Calculated properties

HSE12s predicts that CoTe in I-4m2 has a calculated electronic band gap of 0.00 eV.
r²SCAN predicts that NbRu$_{6}$Si$_{5}$ in Cmmm has a volume of 13.0 Å³ per atom.
GGA-PBEsol predicts that LiAlTiSe$_{4}$ in I-4 has an elastic stiffness c13 of 20.22 GPa, an elastic stiffness c33 of 36.72 GPa, an elastic stiffness c44 of 13.78 GPa, a median of the optical transition energies of 3.869 eV, a ν$_{VRH}$ of 0.297 and an aggregate compressional wave velocity V$_{P}$ of 3.047 km s⁻¹.
r²SCAN gives TaNbFe in Fmmm a calculated electronic band gap of 0.00 eV.